Calculated properties

When InAu₂AsS₄ in P1 (on the lattice of InAu2AsSe4) is calculated with evGW0@r²SCAN, the calculated band gap is 2.17 eV.
When PdNi2Ge4 in R-3m (+3% biaxial strain in the (0001) plane) is calculated with DFT-r2SCAN, the volume is 15.8 Å³ per atom.
We ran DFT-PBEsol on Ta₂WMo₂C₅ in P3m1 and found that its resistivity at 300 K is 33.9 μΩ cm.
When HfTiC in Fmmm is calculated with DFT-PBEsol, the longitudinal speed of sound in a polycrystal is 5.855 km/s, the transverse speed of sound in a polycrystal is 3.447 km/s and the elastic Debye temperature is 486.0 K.
We ran AM05 on CsHSe in P1̄ and found that its volume is 34.8 Å³ per atom.
When Rb₂CdThSe₄ in P2/m is calculated with DD-PBE0, the calculated band gap is 2.62 eV.
When In₂Ga₂AsSb₃ in P4̄m2 (on the lattice of In2Al2AsSb3) is calculated with HSEsol (remark: without LO-TO splitting), the top optical phonon is 225 cm⁻¹.
We ran G0W0+BSE on Na₂ScO₆Cl in R3̄ and found that its binding energy of the lowest direct exciton is 0.823 eV and its refractive index at 589 nm with excitons is 1.923.
We ran DFT-PBEsol on tetragonal SrCuO₂ (+0.8% biaxial strain in the (001) plane) and found that its density of states within about 0.2 eV of the Fermi level is 0.183 states/eV per atom, its mean Fermi velocity is 6.630 10⁵ m/s, its energy relative to the unstrained cell is 1.718 meV/atom and its mean in-plane stress, positive in tension is 2.841 GPa.
When Cu₃O in P3̄1m (at 3 GPa) is calculated with HISS, the lowest optical phonon at the zone centre (negative if imaginary) is 109.7 cm⁻¹.
We ran DFT (LDA) on KTlPb₂Cl₆ in R3 (+1% biaxial strain in the (10-10) plane) and found that its energy relative to the unstrained cell is 0.204 meV/atom and its mean in-plane stress, positive in tension is 0.129 GPa.
When BaMoSbO6 in P312 is calculated with DFT-HSE06, the energy of formation is -2.01 eV per atom.
When La2Mn2O3Se2 in I4/mmm is calculated with DFT-PBEsol, the energy of formation is -2.15 eV per atom.
When ZrNi2Si2 in I4/mmm is calculated with DFT (LDA), the density of states within about 0.2 eV of the Fermi level is 0.563 states/eV per atom.
When NbVAu₂ in P4/mmm (+1.5% biaxial strain in the (110) plane, other dimensions held) is calculated with HSE03, the density of states within about 0.2 eV of the Fermi level is 0.741 states/eV per atom, the mean Fermi velocity is 4.060 10⁵ m/s, the energy relative to the unstrained cell is 8.143 meV/atom and the mean in-plane stress, positive in tension is 5.468 GPa.
When ScAlN₂ in P3m1 (-2.25% uniaxial strain along [11-20]) is calculated with GW (G0W0@r²SCAN), the calculated smallest direct gap is 4.603 eV.
When TaAgCo4 in F-43m (on the lattice of TaRhCo4) is calculated with optB86b-vdW, the net moment is 0.46 μB per atom.
We ran SevenNet-0 (machine-learned potential) on In₂Al₃As₂Sb₃ in R3m (on the lattice of In2Ga3As2Sb3) and found that its lowest optical phonon at the zone centre (negative if imaginary) is 28.58 cm⁻¹.
As measured, K2UO4 (I4/mmm) has a formation enthalpy of -1920.7 kJ/mol (298.15 K, solution calorimetry). We ran DFT-r2SCAN on K₂UO₄ in I4/mmm and found that its energy of formation is -2.85 eV per atom.
We ran r²SCAN+D3(BJ)+SOC on PdPtAgGa in I4/mmm and found that its density of states within about 0.2 eV of the Fermi level is 0.258 states/eV per atom.
We ran DFT-r2SCAN on AgCuMnSiTe4 in I-4 and found that its net moment is 0.62 μB per atom.
When Mg₃VO₄ in P2/c (-3.6% biaxial strain in the (100) plane, other dimensions held) is calculated with mTASK, the net moment is 0.00 μB per atom.
We ran DFT-PBEsol on Al₃BPAsSb₂ in Amm2 (remark: without LO-TO splitting) and found that its top optical phonon is 529 cm⁻¹.
When YScCdAg in F4̄3m is calculated with PET-OMat-S (machine-learned potential), the longitudinal speed of sound in a polycrystal is 3.967 km/s, the transverse speed of sound in a polycrystal is 2.024 km/s and the elastic Debye temperature is 236.3 K.